According to r2SCAN+D3(BJ), a neutral Sn vacancy defect (site 4 of 4) in Sn4S7Te [Pm] (24-atom cell) has an electronic density of states near the Fermi level (within about 0.4 eV) of 0.049 states/eV per atom.